HLE17 predicts that Ga₂AlPAs₂ in I4̄m2, no. 119 has a calculated band gap Eg of 1.6 eV.
r²SCAN+rVV10 predicts that WTiMo2Te8 in Pmm2 (at 2 GPa) has a calculated band gap Eg of 0.0 eV.
HSE12s gives Pb₂Hg₃Cs₂S₈ in P1̄, no. 2 a calculated band gap Eg of 2.1 eV.
HSE06 predicts that Au₅La in F4̄3m, no. 216 has a calculated band gap Eg of 0.0 eV.
HSEsol predicts that FeTa₅ in P4/mmm, no. 123 (+1.2% biaxial strain in the (100) plane) has a calculated band gap Eg of 0.0 eV.
vdW-DF3-opt1 predicts that In2Al4P3As3 in P3m1 (-2% biaxial strain in the (0001) plane) has a calculated band gap Eg of 0.6 eV.
LC-ωPBE+SOC predicts that Hg4ZnSe2Te3 in R3m has a calculated band gap Eg of 3.7 eV.
HSE12s gives La₃CdO in Pm3̄m, no. 221 a calculated band gap Eg of 0.0 eV.
HSEsol predicts that MgAuTa₂ in P4/mmm, no. 123 has a calculated band gap Eg of 0.0 eV.
PBEsol predicts that SnAgF₆ in P1̄, no. 2 (+3% biaxial strain in the (001) plane, other dimensions held) has a calculated band gap Eg of 0.0 eV.
HSE06 gives Ti₂Hf₂CN₂ in Imm2, no. 44 a calculated band gap Eg of 0.0 eV.
HSE06 predicts that CdInAlSe4 in I-4 has a calculated band gap Eg of 2.4 eV.
HSE06 gives Pb₂MgS₂Se in I4/mmm, no. 139 (at 8 GPa) a calculated band gap Eg of 1.3 eV.
r2SCAN gives Pt₂Ti₂SiGe in P4̄m2, no. 115 a calculated band gap Eg of 1.1 eV.
DD-r²SCANH+SOC gives Cd₃Zn₂S₃Te₂ in C2, no. 5 a calculated band gap Eg of 2.1 eV.
HSE06 gives AgKTe in P4/nmm, no. 129 a calculated band gap Eg of 1.6 eV.